DFT results

Formula, Symmetry, Functional, Result
orthorhombic Sr4Rh, Cmce, r2SCAN+rVV10, electronic DOS at the Fermi energy 0.69 per eV per atom
orthorhombic KBe2AsH2, Cmcm, HSE, computed min. direct gap 3.40 eV; computed energy gap including spin-orbit interaction 3.10 eV